DFT results

Crystal; Symmetry; System; experiment; Functional; Result
cubic Ga4Al12SiAs15; I-43m, no. 217; (110) surface; -; r²SCAN; r2SCAN energy change on adsorption of NH3 without dissociation -1.56 eV
orthorhombic BaPd2Sn; Pnma, no. 62; (101) surface; -; r²SCAN; work function 2.62 eV
triclinic LaLuB2O6; P-1, no. 2; -; -; r2SCAN+U, at the ground state's structure; estimated EC − E_5d(Ce³⁺) 0.70 eV
monoclinic Be2TeO5; C2/c, no. 15; -; -; r²SCAN; theoretical band gap 3.35 eV
cubic antiperovskite Ni3CuN; -; compare: elements; -; RPBE; "GGA-RPBE atomic volume 10.76 Å³/atom; RPBE enthalpy of formation ΔHf at 0 K 0.067 eV atom⁻¹; largest atomic magnetic moment calculated with the RPBE functional 0.25 Bohr magnetons"
2H-vanadium(IV) telluride; -; -; -; r2SCAN+rVV10; net spin moment 0.00 μB/atom
cubic Na2MoO4 (disodium molybdate); Fd-3m, no. 227; -; density 3.5 g/cm³; r²SCAN; "volumetric mass density 3.67 g/cm^3; energy above the lowest-energy combination of other phases -103 meV per atom; cohesive energy per atom 4.97 eV atom⁻¹"
triclinic Cd27Be6Ga2S35; P1, no. 1; (110) surface; -; r²SCAN; surface formation energy 0.54 J m⁻²